| formula | system | functional | remark | result |
|---|---|---|---|---|
| bare TiN(100) | reaction [C5H7O2]* + Mo(CO)6 → [C5H7O2]Mo(CO)5* + CO at a full inhibitor layer of acetylacetone (enol) (bound by Hacac → C5H7O2* + ½ H2; 3.4 per nm²), 1.78 nm² cell, gas at 10 Pa | transition-state theory on r2SCAN+rVV10 | not checked against measurements; from a constrained structure, not a true saddle; its electronic state is in doubt; the final products' energy is unknown; with estimated vibrations | log₁₀ of the net reaction rate per surface site (s⁻¹) at 150 °C, side reactions ignored -45.1; log₁₀ of the net reaction rate per surface site (s⁻¹) at 250 °C, side reactions ignored -36.9; log₁₀ of the net reaction rate per surface site (s⁻¹) at 350 °C, side reactions ignored -31.3 |
| bare (0001) face of ruthenium | reaction Ru(tmm)(CO)3 → Ru(tmm)(CO)2* + CO* (Ru(tmm)(CO)3 = tricarbonyl(trimethylenemethane)ruthenium) at a full inhibitor layer of imidazole (bound by imidazole → C3H3N2* + ½ H2; 4.4 per nm²), 1.57 nm² cell, gas at 10 Pa | transition-state theory on rev-vdW-DF2//r2SCAN+rVV10 | not checked against measurements; a spectator ligand has slipped on or left its metal; the inhibitors move aside, over an unknown barrier; with estimated vibrations | log₁₀ of the net reaction rate per surface site (s⁻¹) at 150 °C, side reactions ignored -24.6; log₁₀ of the net reaction rate per surface site (s⁻¹) at 250 °C, side reactions ignored -20.1; log₁₀ of the net reaction rate per surface site (s⁻¹) at 350 °C, side reactions ignored -17.1 |
| aminated monoclinic HfO2(001), with 3.8 bridging NH2 and 3.8 bridging OH per nm² | reaction N-H* + RuO4 → N-RuO3(OH)* (with one of the surface's N pulled off it and onto the Ru in the product's settled form), 1.06 nm² cell, gas at 10 Pa | transition-state theory on optB88-vdW//r2SCAN+rVV10 | r2SCAN+rVV10 missed its lab check on sticking probabilities; includes a rearrangement of the surface; the product can fall back, so it assumes a further step that takes 1 s; the slab has a lower form | log₁₀ of the net reaction rate per surface site (s⁻¹) at 150 °C, side reactions ignored -7.0; log₁₀ of the net reaction rate per surface site (s⁻¹) at 250 °C, side reactions ignored -5.6; log₁₀ of the net reaction rate per surface site (s⁻¹) at 350 °C, side reactions ignored -5.6; log₁₀ of the net reaction rate per surface site (s⁻¹) at 450 °C, side reactions ignored -6.5 |
| bare (110) face of tungsten | reaction Mo(NMe2)4 → Mo(NMe2)3* + NMe2* (Mo(NMe2)4 = tetrakis(dimethylamido)molybdenum) at a full inhibitor layer of aniline (bound by aniline → C6H6N* + ½ H2; 2.7 per nm²), 1.48 nm² cell, gas at 10 Pa | transition-state theory on rev-vdW-DF2//r2SCAN+rVV10 | not checked against measurements; from a constrained structure, not a true saddle; its electronic state is in doubt; the final products' energy is unknown; with estimated vibrations | log₁₀ of the net reaction rate per surface site (s⁻¹) at 150 °C, side reactions ignored -46.9; log₁₀ of the net reaction rate per surface site (s⁻¹) at 250 °C, side reactions ignored -39.1; log₁₀ of the net reaction rate per surface site (s⁻¹) at 350 °C, side reactions ignored -33.8 |